Computed values

Calculations on Pt on Ti's site in tetragonal SrTiO3 (I4/mcm) (charge -1, spin 1/2, about C1 symmetry, nucleus: Pt with 6 O at 2.00 to 2.17 Å, part of the defect and with the most spin) with PBEsol on HSE06 geometries (remark: transition-metal guests' couplings missed their lab check; much of the isotropic part may be the PAW potential's error; some of the distortion may be the host's own; the orbital term is left out, and may be large) yield an isotropic ¹⁹⁵Pt hyperfine coupling a of 12.8 MHz. Calculations on interstitial Pt in wurtzite GaN (P63mc) (charge +1, spin 1/2, about C1 symmetry, nucleus: Pt with 3 N at 1.95 to 2.45 Å and 5 Ga at 2.23 to 2.67 Å, part of the defect and with the most spin) with PBEsol on HSE06 geometries (remark: transition-metal guests' couplings missed their lab check; much of the isotropic part may be the PAW potential's error; the orbital term is left out, and may be large) yield an isotropic ¹⁹⁵Pt hyperfine coupling a of -446 MHz. Calculations on Ti-site Pt in rutile (TiO$_2$) (charge +2, spin 1, about C1 symmetry, nucleus: Pt with 6 O at 1.91 to 1.97 Å, part of the defect, 1.91 Å from the atom with the most spin) with PBEsol on HSE06 geometries (remark: transition-metal guests' couplings missed their lab check; much of the isotropic part may be the PAW potential's error; the orbital term is left out, and may be large) yield an isotropic ¹⁹⁵Pt hyperfine coupling a of -444 MHz.